DFT results

At the r²SCAN level, Rh2Ga2Ge (P-3m1) shows a lattice constant a of 4.143 Å and a lattice constant c of 5.212 Å.

At the HSE level, the YSrSe₂F (101) surface (P4/nmm, No. 129) (7.8 Å thick layer) shows a calculated bandgap of 2.17 eV.

At the r²SCAN level, Co₂Ir (C2/m, No. 12) shows a magnetic moment of 1.43 μ_B/atom.

According to TPSS, Pd₉TaY₂ (P4/mmm, No. 123) has a density of states within about 0.4 eV of the Fermi energy of 0.193 states/eV per atom.

At the MACE-MPA-0 (machine-learned potential) level, the (100) surface of MnCoGa (I4mm) (5.9 Å film) shows a specific surface energy of 1.92 J/m2.

According to r2SCAN+D3(BJ), a 2D sheet of Sn₂CaS₅ (Pmmn, No. 59) (thickness of 3 layers) has a cleavage energy of 0.26 J/m2.

At the r²SCAN level, Ni substituting for Fe (12-fold site) in Fe5GaP (P4/mmm) (1 in 20) shows a substitution energy of -0.07 eV.

According to GGA-PBEsol, the Ni₇Ti₅ (101̄0) surface (P3̄m1, No. 164) (4.1 Å thick layer) has a density of states within about 0.2 eV of the Fermi energy of 1.322 states/eV per atom.

According to GGA-PBEsol, Ga substituting for Si in Ti3FeAl3Si2 (P31m) (1 in 6) has a density of states within about 0.4 eV of the Fermi energy of 0.727 states/eV per atom.

At the SevenNet-l3i5 (machine-learned potential) level, half-Heusler SnPtMn (F4̄3m, No. 216) shows a longitudinal sound velocity v_l (polycrystalline) of 3.647 km/s, a polycrystalline transverse sound velocity of 1.507 km/s and an elastic Debye temperature θ_D of 186.8 K.

At the r²SCAN level, ZnMg₂Si (Amm2, No. 38) shows a lattice constant a of 3.991 Å, a cell length b of 3.951 Å, a lattice constant c of 9.506 Å, a density of 3.148 g/cm³, an average nearest-neighbor distance ⟨d_NN⟩ of 2.564 Å and a minimum atomic pair distance r_min of 2.413 Å.

At the HISS level, the BiAgBaTe₃ (010) surface (P2₁/m, No. 11) (9.0 Å thick layer) shows a VBM depth below vacuum of 5.33 eV.

At the DFT-LDA level, Li_Mo in γ-MoC (1 of 18 replaced) shows a density of states within about 0.4 eV of the Fermi energy of 0.314 states/eV per atom.

According to DFT-LDA, a 2D sheet of MoZrS₂Te₂ (Cm, No. 8) (thickness of 2 layers) (remark: doubtful) has a workfunction of 5.89 eV.

At the r²SCAN level, W_Nb in Nb₂TaZr (P4/mmm, No. 123) (with 25% tungsten) shows a lattice constant a of 3.314 Å, a lattice constant c of 6.859 Å, a mean distance between the dopant and its 14 nearest neighbours of 3.083 Å and a volume change per atom of -2.113 %.

According to r²SCAN, neutral Fᵢ in AgScNa₂F₆ (R3, No. 146) (relative to the pure elements, supercell of 30 atoms) has a formation energy E_f of -1.01 eV.

According to HSE, BiCuSr (P6̄m2, No. 187) has a calculated bandgap of 0.00 eV.

At the PET-OMat-S (machine-learned potential) level, MgAgBi (P4/nmm) shows an elastic stiffness constant C11 of 72.95 GPa, an elastic stiffness constant C12 of 19.10 GPa, an elastic stiffness constant C13 of 43.71 GPa, an elastic stiffness constant C33 of 74.22 GPa and an elastic stiffness constant C44 of -5.36 GPa.

According to LDA (VWN), Sc6RuTeSe (P-6) has a density of states within about 0.4 eV of the Fermi energy of 1.022 states/eV per atom.

At the GGA-PBEsol level, Sn₅V₃Ge (C2, No. 5) shows a density of states within about 0.4 eV of the Fermi energy of 0.666 states/eV per atom, a DOS spin polarization near E_F of 6.40 %, a G_VRH of 64.96 GPa, an E_Hill of 163.3 GPa, a max. Γ phonon freq. (computed cell) of 235.8 cm⁻¹ and a maximum site-projected spin moment of 0.383 Bohr magnetons.

At the TM level, neutral v_O (next to 1 Mo and 1 V) in MoV₂TiO₁₀ (P4, No. 75) (relative to the pure elements, supercell of 28 atoms) (remark: doubtful: it includes the strain energy of another functional's geometry) shows a formation energy E_f of 4.23 eV.

At the rev-vdW-DF2 level, the Al₅Y₄La (110) surface (P4/mmm, No. 123) (10.2 Å thick layer) shows a density of states within about 0.2 eV of the Fermi energy of 0.580 states/eV per atom.

At the r²SCAN level, neutral V_Pb (site 3 of 4) in SnPb₂S₂Se (Pm, No. 6) (relative to the pure elements, supercell of 24 atoms) shows a formation energy E_f of 1.68 eV.

According to r²SCAN, Cd_Ca in Pd₄MgCa₂Sb₃ (P4̄m2, No. 115) (1 of 8 replaced) has a lattice constant a of 4.347 Å, a lattice constant c of 11.44 Å, a mean distance between the dopant and its 16 nearest neighbours of 3.465 Å and a volume change per atom of -0.775 %.